{"formula": "MgSnSeTe", "sg": "No. 123", "case": "+0.75% axial strain in the [110] direction", "xc": "PET-OMat-S (machine-learned potential)", "volume [Å3/atom]": 28}
{"formula": "TaV2CN2", "sg": "No. 38", "case": "-2.4% biaxial strain parallel to (001)", "xc": "PBE", "volume [Å3/atom]": 9}
{"formula": "Ge3Si5", "sg": "No. 8", "case": "+3% biaxial strain parallel to (100)", "xc": "PET-OMat-S (machine-learned potential)", "volume [Å3/atom]": 24}
{"formula": "TiGeSi", "sg": "C2/c", "case": "+0.5% uniaxial strain along [100]", "xc": "PBE", "volume [Å3/atom]": 15}
{"formula": "Ba2ZrTiO6", "sg": "Pmm2", "case": "+1.5% uniaxial strain along [001]", "xc": "r²SCAN", "volume [Å3/atom]": 14}
{"formula": "K2NiSe2O6", "sg": "No. 166", "xc": "PBE+U", "volume [Å3/atom]": 15}
{"formula": "GeZnO2", "sg": "Pmma", "xc": "rev-vdW-DF2", "volume [Å3/atom]": 16}
{"formula": "KLiH2Se2", "sg": "No. 115", "xc": "r²SCAN", "volume [Å3/atom]": 23}